Calculated properties

At the B3LYP-D4/C-PCM with no outer waters level, [Ru(C2O4)3]³⁻ in aqueous solution (octahedral, doublet, ligand bound by 6 carboxyl O; ligand, in any protonation state: oxalate) shows an E_ZPE of 209.5 kJ mol⁻¹ and a coordination number of ruthenium of 6.